hydroxyl-terminated wurtzite ZnO(0001) with bridging OH at a surface density of 5.6 nm⁻², N atom (in C6H18N3Zr; bonded to 2 C and Zr, and to Zn of the surface; one of 2 alike) of the adsorbed product of the step O-H* + Zr(NMe2)4 → O-Zr(NMe2)3* + HNMe2, coverage 0.92 per nm² | r2SCAN+rVV10 (remark: the slab has an unscreened polarization field; the product may have lower forms) | nitrogen–carbon bond length: 1.47 angstrom | nitrogen–zirconium bond length: 2.35 angstrom | N–Zn bond length to the surface: 2.16 angstrom | vertical distance above the highest heavy atom of the adsorbate-free surface: 1.2 angstrom
am-SiO₂ with a surface OH concentration of 4.1 per nm², N atom (in C12H31MoN4; bonded to C and Mo; accepting an H bond from O; one of 2 alike) of reacted Mo(NtBu)2(NMe2)2 (turned into C12H31MoN4 (with H from the slab, on O)), coverage 0.34 per nm² | r2SCAN+rVV10 (remark: one small patch, and a learned potential made the glass; the surface is metastable, as it has a lower form; other products may be lower) | nitrogen–carbon bond length: 1.46 angstrom | nitrogen–molybdenum bond length: 1.78 angstrom | H···acceptor distance of the hydrogen bond accepted from O: 1.88 angstrom | vertical distance above the highest heavy atom of the adsorbate-free surface: 1.7 angstrom
bare RuAl(110), N atom (bonded to 2 C and Si, and to Ru of the surface) of intact adsorbed SiMe3(NMe2), coverage 1.00 per nm² | r2SCAN+rVV10 | nitrogen–carbon bond length: 1.48 angstrom | nitrogen–silicon bond length: 1.82 angstrom | N–Ru bond length to the surface: 2.40 angstrom | vertical distance above the highest heavy atom of the adsorbate-free surface: 2.6 angstrom
Ru(0001)-(2×2) with 0.25 ML of O in hcp sites, N atom (bonded to 2 C and Mo, and to Ru of the surface; one of 2 alike) of intact adsorbed Mo(NMe2)4, coverage 0.99 per nm² | r2SCAN+rVV10 (remark: partly dissociated, with a bond stretched by over 18%) | nitrogen–carbon bond length: 1.47 angstrom | nitrogen–molybdenum bond length: 2.35 angstrom | N–Ru bond length to the surface: 2.24 angstrom | vertical distance above the highest heavy atom of the adsorbate-free surface: 1.1 angstrom
gaseous tris(dimethylamido)(methyl)tin (SnMe(NMe2)3), N atom (bonded to 2 C and Sn; one of 3 alike), isolated molecule | r2SCAN+rVV10 | nitrogen–carbon bond length: 1.45 angstrom | nitrogen–tin bond length: 2.04 angstrom
clean Cu(111) surface, N atom (in C2H6N; bonded to 2 C, and to 2 Cu of the surface) of the adsorbed product of the step SiMe3* → SiMe2* + Me* (earlier: SiMe3(NMe2) dissociates at its bond to NMe2), coverage 1.14 per nm² | r2SCAN+rVV10 (remark: the product may have lower forms) | nitrogen–carbon bond length: 1.46 angstrom | smallest r(N–Cu) to a substrate atom: 2.00 angstrom | largest N(adsorbate)–Cu(surface) bond distance: 2.03 angstrom | vertical distance above the highest heavy atom of the adsorbate-free surface: 1.7 angstrom
am-Al₂O₃ with a surface OH concentration of 7.2 per nm², N atom (bonded to 2 C, and to Al of the surface) of intact adsorbed pyridine, coverage 0.90 per nm² | r2SCAN+rVV10 (remark: one small patch, and a learned potential made the glass; the surface is metastable, as it has a lower form) | nitrogen–carbon bond length: 1.34 angstrom | N–Al bond length to the surface: 2.04 angstrom | vertical distance above the highest heavy atom of the adsorbate-free surface: 0.1 angstrom
β-Si₃N₄(0001) slab terminated by 6.0 NH₂ and 6.0 NH per square nanometer of surface, N atom (in C7H13HfN2; bonded to 2 C and Hf; accepting an H bond from N) of the adsorbed product of the step N-Hf(C5H5)(NMe2)2* + NH3 → N-Hf(C5H5)(NH2)(NMe2)* + HNMe2 (earlier: HfCp(NMe2)3 binds at N-H and loses NMe2 as HNMe2), coverage 0.67 per nm² | r2SCAN+rVV10 (remark: the product may have lower forms) | nitrogen–carbon bond length: 1.45 angstrom | nitrogen–hafnium bond length: 2.06 angstrom | H···acceptor distance of the hydrogen bond accepted from N: 2.24 angstrom | vertical distance above the highest heavy atom of the adsorbate-free surface: 2.5 angstrom
gaseous bis(tert-butylimido)bis(dimethylamido)molybdenum (Mo(NtBu)2(NMe2)2), N atom (bonded to C and Mo; one of 2 alike), isolated molecule | r2SCAN+rVV10 | nitrogen–carbon bond length: 1.44 angstrom | nitrogen–molybdenum bond length: 1.76 angstrom
clean Rh(111) surface, N atom (bonded to 2 C and Si, and to Rh of the surface; one of 2 alike) of intact adsorbed SiH(NMe2)3, coverage 1.01 per nm² | r2SCAN+rVV10 (remark: partly dissociated, with a bond stretched by over 18%; at best metastable, as a reacted form is lower) | nitrogen–carbon bond length: 1.47 angstrom | nitrogen–silicon bond length: 2.02 angstrom | N–Rh bond length to the surface: 2.11 angstrom | vertical distance above the highest heavy atom of the adsorbate-free surface: 2.2 angstrom
am-InGaZnO₄ with a surface OH concentration of 6.9 per nm², N atom (bonded to 2 C and Si) of intact adsorbed SiH(NMe2)3, coverage 0.86 per nm² | r2SCAN+rVV10 (remark: one small patch, and a learned potential made the glass; the surface is metastable, as it has a lower form; at best metastable, as a reacted form is lower) | nitrogen–carbon bond length: 1.44 angstrom | nitrogen–silicon bond length: 1.78 angstrom | vertical distance above the highest heavy atom of the adsorbate-free surface: 1.9 angstrom
OH-terminated 4H-SiC(0001) (one OH per surface Si atom), N atom (in C8H25HfN4; bonded to 2 C and Hf) of reacted Hf(NMe2)4 (turned into C8H25HfN4 (with H from the slab, on O)), coverage 1.02 per nm² | r2SCAN+rVV10 (remark: an idealized termination; other products may be lower) | nitrogen–carbon bond length: 1.45 angstrom | nitrogen–hafnium bond length: 2.11 angstrom | vertical distance above the highest heavy atom of the adsorbate-free surface: 4.4 angstrom
bare Si(100) in the p(2×2) buckled-dimer reconstruction, N atom (bonded to 2 C and Si, and to Si of the surface) of intact adsorbed SiH3(NEt2), coverage 0.85 per nm² | r2SCAN+rVV10 (remark: at best metastable, as a reacted form is lower) | nitrogen–carbon bond length: 1.51 angstrom | nitrogen–silicon bond length: 1.88 angstrom | N–Si bond length to the surface: 1.96 angstrom | vertical distance above the highest heavy atom of the adsorbate-free surface: 1.6 angstrom
bare Mo(110), N atom (bonded to 2 C and Si, and to Mo of the surface) of intact adsorbed SiMe3(NEt2), coverage 0.89 per nm² | r2SCAN+rVV10 | nitrogen–carbon bond length: 1.49 angstrom | nitrogen–silicon bond length: 1.82 angstrom | N–Mo bond length to the surface: 2.62 angstrom | vertical distance above the highest heavy atom of the adsorbate-free surface: 2.7 angstrom
clean W(110) surface, N atom (in C6H18HfN3; bonded to 2 C and Hf, and to W of the surface; one of 2 alike) of the adsorbed product of the step Hf(NMe2)4 → Hf(NMe2)3* + NMe2*, coverage 0.88 per nm² | r2SCAN+rVV10 (remark: the product may have lower forms) | nitrogen–carbon bond length: 1.47 angstrom | nitrogen–hafnium bond length: 2.17 angstrom | N–W bond length to the surface: 2.26 angstrom | vertical distance above the highest heavy atom of the adsorbate-free surface: 2.4 angstrom
hydroxylated monoclinic HfO2(-111), with 2.3 terminal OH and 2.3 bridging OH per nm², N atom (in C3H8HfN; bonded to 2 C and Hf) of the adsorbed product of the step O-H* + (O)2Hf(NEtMe)2* → (O)3Hf(NEtMe)* + HNEtMe (earlier: Hf(NEtMe)4 binds at O-H and loses NEtMe as HNEtMe, then the grafted group loses NEtMe as HNEtMe to another O-H), coverage 0.76 per nm² | r2SCAN+rVV10 (remark: the product may have lower forms) | nitrogen–carbon bond length: 1.45 angstrom | nitrogen–hafnium bond length: 2.04 angstrom | vertical distance above the highest heavy atom of the adsorbate-free surface: 2.5 angstrom